Computed values

LiAg2Cd (Fm-3m, no. 225), (110) surface plane, slab thickness = 4.6 Å; r2SCAN+D4; calculated bandgap energy: 0.00 eV
W3MoS4Te2Se2 (Pm); MACE-MPA-0+D3(BJ) (machine-learned potential); bulk elastic modulus: 58 GPa
CrB-type ZrNi, (001) surface plane, slab thickness = 4.0 Å; r2SCAN; average DOS within approximately ±0.2 eV of the Fermi level: 0.986 states/eV per atom
Ta2O5 (Cmmm), neutral O vacancy (site 3 of 3), 28-atom cell, Ta-rich; PET-OMat-S (machine-learned potential); formation energy E_f: 2.35 eV
InAlN2 (P3m1, no. 156), Va_In⁰ defect (site 1 of 3), 36-atom supercell, elemental reference states; PBE; formation energy E_f: 5.77 eV
MgZnO2 (P3m1, no. 156), (11-20) surface plane, slab thickness = 8.2 Å; WC; calculated bandgap energy: 2.14 eV; vs experimental value: Mg0.5Zn0.5O (alloy): band gap 4.5 eV (film)
D019 Ti3In, (0001) surface plane, slab thickness = 7.1 Å; PBEsol; surface energy: 1.96 J m-2
Al2Si2O7 (C2/c, no. 15), (001) surface plane, slab thickness = 4.4 Å; PBEsol; mean NN distance: 1.631 Å; film thickness measured between the outermost atomic centers: 3.492 Å; min. internuclear distance: 1.607 Å
magnesium aluminum hydride (MgAl2H8) (P-3m1, no. 164), sheet, number of layers: 1; PBE+D3(BJ); calculated bandgap energy: 4.72 eV
α-quartz germania (P3_221, no. 154), (0001) surface plane, slab thickness = 5.7 Å; PBE+D3; ionization potential: 8.06 eV
GeSiCSn (R3m, no. 160), (11-20) surface plane, slab thickness = 7.5 Å; PBEsol; ionization potential: 4.53 eV
AgCuS2 (P2_1/c, no. 14), (010) surface plane, slab thickness = 9.3 Å; PBEsol+D3(BJ); work function φ: 5.54 eV